Simulation summary

compound, space group, case, method, remark, result
AgGa₂Ge, P4/mmm, using the MgGa₂Ge cell parameters, r²SCAN, doubtful: it relaxed to a cell whose proportions differ from the given one's by over 8%, "resistivity times mean free path, ρλ (in the basal plane) 8.072 10⁻¹⁶ Ω m²; resistivity times mean free path, ρλ (along c) 7.232 10⁻¹⁶ Ω m²"
CsI₂, C2/m, (100)-plane biaxial strain: +2%, r²SCAN, -, longest distance from Cs to its first shell of neighbours 4.429 Å; strain normal to the (100) plane -1.004 %
B₂PAs, P4̄m2, -, GLLB-SC, -, calculated smallest direct gap 1.819 eV
TiV₃O₆, R3, -, r²SCAN+rVV10, -, energy of formation -2.86 eV/atom
TiZrZn₂, Fm3̄m, -, SOGGA, -, volume 16.3 Å³/atom
SrH₂CaO₂BrCl, Cm, -, PBEsol, -, static permittivity 7.7
Fe₂As₂O₇, C2/m, -, r²SCAN, doubtful: it relaxed to a cell whose proportions differ from the given one's by over 8%; without LO-TO splitting, top optical phonon 966 cm-1
Nb₃Au₂, I4/mmm, "biaxially strained by +2.4% in the (001) plane, cell otherwise fixed", MACE-MPA-0 (machine-learned potential), -, "energy relative to the unstrained cell 24.08 meV/atom; mean in-plane stress, positive in tension 8.120 GPa"